r²SCAN predicts that the recoil ejection of Cl from the surface of Si(100)-(2×1), with one H on each dimer atom, then modified (H replaced by Cl: 1.7 per nm²) (kick along the outward normal to the Cl atom, which has 1 Cl-Si bond to the surface and is outermost, 1.18 nm² cell at 0 K) (remark: this method missed its lab check on differences between elements' cohesive energies) has an unrelaxed binding energy of Cl (cost of removal as a neutral atom, all atoms fixed) of 4.14 eV.